Computed values

MgRhZn [I4mm]; r²SCAN; DOS within ~0.4 eV of EF: 0.270 states/eV per atom
Bi₂MoO₆ [P4₂/mnm], Sn_Bi, 12.5% Sn substitution; rev-vdW-DF2+U; net spin magnetic moment per cell: 1 μ_B; maximum spin magnetic moment on a single atom: 0.852 μ_B
VTe₄ [P4/mcc]; GGA-PBEsol; calculated VBM–CBM gap: 0.0 eV
YScCS [R3m], Zr substituting for Y, 1 in 13; r2SCAN+rVV10; substitution energy: -0.4 eV
HfNi₃Zn₂ [P-3m1]; HSE06; calculated VBM–CBM gap: 0.0 eV
Sn₄Ge₄Se₅Te₃ [Pm], 2D slab, 2L; LDA (remark: doubtful: the cells may differ in a second way, such as a distortion that only some of them made, so their differences needn't come from the stated change); effective mass of electrons: 0.22 m₀
Ca₂AuGe₂(010) slab [C2/m], 8.9 Å slab; optB88-vdW (remark: doubtful: it includes the strain energy of another functional's geometry); surface energy σ: 1.1 J/m²
Sr2TiO3F2 [P4/nmm], (100) surface, 5.6 Å film; HSE06; ionisation energy: 6.4 eV
V₄AuCuC₂ [P-6m2], Zn_Cu, substituted fraction x = 1/4; r2SCAN+rVV10; DOS within ~0.4 eV of EF: 0.630 states/eV per atom
CdZn₂Se₃(010) slab [Cc], 18.4 Å slab; mBEEF; ionisation energy: 6.1 eV
BaSr2RhO5 [Immm], (100) surface, 3.8 Å film; HSEsol; maximum spin magnetic moment on a single atom: 0.628 μ_B
Ba2LaTaO6 [R-3], Re substituting for Ta, 1 in 4; GGA-PBEsol; calculated widest gap in the density of states around EF: 2.160 eV; calculated HOMO-LUMO gap: 0.000 eV
Ga₄Al₂P₃As₃ [Pm], neutral P_As (site 2 of 3), 24-atom host supercell, chemical potentials taken from the elemental phases; r2SCAN+D3(BJ) (remark: doubtful: it includes the strain energy of another functional's geometry); ΔEf: -0.1 eV
FeB₂(10-10) slab [P6₃/mmc], 7.2 Å slab; optPBE-vdW; magnetic moment per atom: 0.1 μB/atom
Ga2SnI6 [R3], sheet, 2 layers; rVV10; energy of cleavage: 0.3 J/m²
TiSiNbGe₃(100) slab [C2], 4.3 Å slab; r2SCAN+SOC; DOS within ~0.2 eV of EF: 0.338 states/eV per atom
Au5Ag2Cu [C2/m]; AM05; DOS within ~0.4 eV of EF: 0.296 states/eV per atom
Ge₃AsP₂ [C2/m], 2D slab, 2L; MACE-MPA-0+D3(BJ) (machine-learned potential); energy of cleavage: 0.5 J/m²
ScCrO₄ [Cmcm], substitutional vanadium impurity at the Cr site, substituted fraction x = 1/6; HSE12s; net spin magnetic moment per cell: 5 μ_B; maximum spin magnetic moment on a single atom: 0.915 μ_B
CoNiCu₄(010) slab [Cm], 7.4 Å slab; LDA; DOS within ~0.2 eV of EF: 0.847 states/eV per atom; spin polarisation of the electronic states near the Fermi level: -59.94 %; maximum spin magnetic moment on a single atom: 1.685 μ_B
L12 PtNi₃(111) slab, 8.3 Å slab; HSE06 (remark: doubtful); magnetic moment per atom: 0.9 μB/atom
WCr₃Al₂C₂(11-20) slab [P3m1], 7.2 Å slab; r²SCAN (remark: doubtful); calculated VBM–CBM gap: 0.0 eV
Fe₂PtB₂ [P4/mbm]; r²SCAN; isotropic aggregate VS: 3.079 km/s; elastic Debye temperature θD: 474.9 K
Sc3MnN [R-3c]; HSE06 (remark: doubtful: it includes the strain energy of another functional's geometry); formation enthalpy: -0.8 eV atom⁻¹